Computed values

DFT (r2SCAN) run on CuGaS0.208Se1.792 in I-42d, no. 122, random alloy finished: average Cu–S nearest-neighbor distance = 2.28 Å, average Cu–Se nearest-neighbor distance = 2.41 Å, average Ga–S nearest-neighbor distance = 2.33 Å, average Ga–Se nearest-neighbor distance = 2.43 Å
DFT (r2SCAN) run on Pd4S0.25Se0.75 in P-421c, no. 114, random alloy finished: average Pd–S nearest-neighbor distance = 2.42 Å, average Pd–Se nearest-neighbor distance = 2.49 Å
DFT (r2SCAN) run on Al0.25Y0.75B2 in P6/mmm, no. 191, random alloy finished: average Al–B nearest-neighbor distance = 2.75 Å, average Y–B nearest-neighbor distance = 2.69 Å
DFT (r2SCAN) run on Ru0.5Ge0.5O2 in P42/mnm, no. 136, random alloy finished: average Ru–O nearest-neighbor distance = 1.97 Å, average Ge–O nearest-neighbor distance = 1.90 Å
r2SCAN+U run on La2NiPt0.5Mn0.5O6 in P21/c, no. 14, random alloy finished: average Pt–O nearest-neighbor distance = 2.02 Å, average Mn–O nearest-neighbor distance = 1.92 Å
DFT (r2SCAN) run on Al0.867B0.133N in P63mc, no. 186, random alloy finished: average Al–N nearest-neighbor distance = 1.88 Å, average B–N nearest-neighbor distance = 1.67 Å
DFT (r2SCAN) run on Lu2Ru0.75Ti1.25O7 in Fd-3m, no. 227, random alloy finished: average Ru–O nearest-neighbor distance = 1.99 Å, average Ti–O nearest-neighbor distance = 1.95 Å
DFT (r2SCAN) run on CaRu0.5Rh0.5O3 in Pnma, random alloy finished: average Ru–O nearest-neighbor distance = 1.97 Å, average Rh–O nearest-neighbor distance = 2.03 Å
DFT (r2SCAN) run on Ag0.254Rh0.746 in Fm-3m, random alloy finished: average Ag–Ag nearest-neighbor distance = 2.74 Å, average Ag–Rh nearest-neighbor distance = 2.78 Å, average Rh–Rh nearest-neighbor distance = 2.71 Å
r2SCAN+rVV10 run on Bi6Sb2Te9 in R-3m, no. 166, random alloy finished: average Bi–Bi nearest-neighbor distance = 3.05 Å, average Bi–Sb nearest-neighbor distance = 2.98 Å, average Bi–Te nearest-neighbor distance = 3.16 Å, average Sb–Sb nearest-neighbor distance = 2.89 Å, average Sb–Te nearest-neighbor distance = 3.11 Å
DFT (r2SCAN) run on TiAl0.25Ga0.75 in P4/mmm, no. 123, random alloy finished: average Ti–Al nearest-neighbor distance = 2.82 Å, average Ti–Ga nearest-neighbor distance = 2.80 Å, average Al–Al nearest-neighbor distance = 2.77 Å, average Al–Ga nearest-neighbor distance = 2.78 Å, average Ga–Ga nearest-neighbor distance = 2.81 Å
DFT (r2SCAN) run on Al1.5Rh0.5O3 in R-3c, no. 167, random alloy finished: average Al–O nearest-neighbor distance = 1.93 Å, average Rh–O nearest-neighbor distance = 2.03 Å